First-principles data

Calculations on TaNbMo8 (Cmmm, No. 65) with r²SCAN yield an average bond length from Nb to its 8 closest atoms of 2.787 Å.
Calculations on TaNb2V2 (Cm) with r²SCAN yield an average bond length from Nb to its 8 closest atoms of 2.783 Å and an average bond length from V to its 8 closest atoms of 2.723 Å.
With GGA-PBEsol, we obtain for Ti6NbV2Zn3 (Cmmm, No. 65) an average bond length from Nb to its 8 closest atoms of 2.697 Å.